Computed values

r²SCAN gives the InPt6Mg5 (0 0 1) surface (P4/mmm) (remark: on (001), next to In) a barrier to splitting gaseous H2S in r2SCAN of 0.21 eV, a barrier to splitting adsorbed H2S in r2SCAN of 0.34 eV, a transition-state energy for splitting H2S in r2SCAN of 0.21 eV and an energy of H2S's fragments side by side in r2SCAN of -0.47 eV. r²SCAN predicts that the (001) surface of Ta3Pd5Te2 (Amm2) (remark: on the second side of (001), next to Te) has a barrier to splitting gaseous H2S in r2SCAN of 1.57 eV, a barrier to splitting adsorbed H2S in r2SCAN of 1.67 eV, a transition-state energy for splitting H2S in r2SCAN of 1.57 eV and an energy of H2S's fragments side by side in r2SCAN of 1.41 eV. r²SCAN predicts that the Cd4Pd5Mn (0 0 1) surface (P2/m) (remark: on the second side of (001), with the saddle 0.03 eV below the gas) has a barrier to splitting gaseous H2S in r2SCAN of 0.00 eV. r²SCAN predicts that the Pd3AsS5 (0 0 1) surface (P212121) (remark: on (001), S next to Pd, H to As) has a barrier to splitting gaseous H2S in r2SCAN of 0.24 eV, a barrier to splitting adsorbed H2S in r2SCAN of 0.43 eV, a transition-state energy for splitting H2S in r2SCAN of 0.24 eV and an energy of H2S's fragments side by side in r2SCAN of 0.23 eV. r²SCAN predicts that the Pd4Mg3P (0 0 1) surface (P4/nmm) (remark: on (001), S next to Pd, H to P) has a barrier to splitting gaseous H2S in r2SCAN of 0.53 eV, a barrier to splitting adsorbed H2S in r2SCAN of 0.65 eV and a transition-state energy for splitting H2S in r2SCAN of 0.53 eV. r²SCAN gives the Sn3NiCo2 (0001) surface (P6/mmm) (remark: on the Ni3Sn side of (0001), with the saddle 0.08 eV below the gas) a barrier to splitting gaseous H2S in r2SCAN of 0.00 eV. the study of a molecule's splitting in DFT (r2SCAN, on a path from the gas that only a learned potential relaxed) predicts that the RhPd5Te4 (1 1 0) surface (C2) (remark: on the PdRhTe2 side of (110)) has a barrier to splitting gaseous H2S in r2SCAN of 0.00 eV. r²SCAN predicts that the Pd3Na2RbP2 (0001) surface (R-3m) (remark: on (0001), with the saddle 0.51 eV below the gas) has a barrier to splitting gaseous H2S in r2SCAN of 0.00 eV. r²SCAN predicts that the Pd2Hf3Te (0 0 1) surface (I4/mmm) (remark: on (001), next to Hf) has a barrier to splitting gaseous H2S in r2SCAN of 1.12 eV, a barrier to splitting adsorbed H2S in r2SCAN of 1.21 eV and a transition-state energy for splitting H2S in r2SCAN of 1.12 eV. the study of a molecule's splitting in DFT (r2SCAN, on a path from the gas that only a learned potential relaxed) predicts that the NiW2P4 (0001) surface (R-3m) (remark: on (0001)) has a barrier to splitting gaseous H2S in r2SCAN of 0.00 eV. r²SCAN predicts that the dinickel germanide (11-20) surface (P63/mmc) (remark: on (11−20), with the saddle 0.54 eV below the gas) has a barrier to splitting gaseous H2S in r2SCAN of 0.00 eV. r²SCAN gives the (0001) surface of Pd3SiTe5 (P31m) (remark: on the first side of (0001), with the saddle 0.17 eV below the gas) a barrier to splitting gaseous H2S in r2SCAN of 0.00 eV.